First-principles data

Formula & Symmetry & System & Functional & Remark & Heat of formation [eV/atom] & experimental value \\
\hline
FeCoPt6 & I4/mmm & - & r2SCAN & - & -0.20 & - \\
Zr3O5 & C2/c & - & WC & doubtful: it includes the strain energy of another functional's geometry & -3.21 & - \\
MgNi2O5 & Cmcm & ferromagnetic configuration & r2SCAN & - & -1.25 & - \\
PdNiCu3 & C2/c & - & MACE-MPA-0 (machine-learned potential) & - & -0.02 & - \\
CePtIn2 & Cmcm & - & PBEsol & - & -0.67 & - \\
Ta3Mo5 & R32 & - & LDA & doubtful: it includes the strain energy of another functional's geometry & 0.03 & - \\
CoGe2 & I4/mmm & - & LDA & doubtful: it includes the strain energy of another functional's geometry & 0.13 & - \\
Ni5Cu3In4 & P3m1 & - & r²SCAN-L & - & -0.02 & - \\
VPtPdCu & F-43m & - & HSE06 & doubtful: it includes the strain energy of another functional's geometry & -0.29 & - \\
GeSe & F-43m & - & rev-vdW-DF2 & - & 0.05 & GeSe (Pnma): formation enthalpy -50.3 kJ/mol (298.15 K) \\
Ti2SiMoC4 & P3m1 & - & MACE-MPA-0 (machine-learned potential) & - & -0.02 & - \\
Pt4PdNi5 & P4/mmm & - & HSE06 & doubtful: it includes the strain energy of another functional's geometry & -0.29 & - \\